Simulation summary

| compound | space group | system | functional | remark | isotropic hyperfine coupling constant of ¹⁷⁷Hf [MHz] | dipolar ¹⁷⁷Hf hyperfine coupling constant T (A∥ = a_iso + 2T) [MHz] |
|---|---|---|---|---|---|---|
| hafnia | Pca2_1 | Al-vacancy pair (Al_Hf–V_O), charge 0, spin 1/2, on the O site with 4 Hf at a mean 2.18 Å, about C1 symmetry, nucleus: Hf with 6 O at 2.03 to 2.22 Å, 3.5 Å from the atom with the most spin | HSE06 | hardly checked against measurements for such a metal; the electron may be partly the host's own; the orbital term is left out, and may be large; the isotropic part lacks core polarization | 109 | 11.6 |